DFT results

Calculations on MgZnO2 (R-3m) (temperature: 300, grain: 20) with r²SCAN yield a LTC in the direction of easiest heat flow at 300 K from the phonon Boltzmann equation at the r2SCAN level of 12.29 W/mK, an isotopically pure average lattice thermal conductivity at 300 K (r2SCAN, BTE) of 11.83 W/mK, a four-phonon scattering fraction for heat-carrying modes at 300 K from the Boltzmann transport equation with r2SCAN of 11.0 %, a phonon MFP at 50% of cumulative κL at 300 K from the Boltzmann transport equation with r2SCAN of 16.5 nm, a κL along a at 300 K (BTE, r2SCAN) of 12.29 W/mK and a lattice thermal cond. κ_latt ∥ b (T = 300 K, r2SCAN, Boltzmann eq.) of 12.29 W/mK.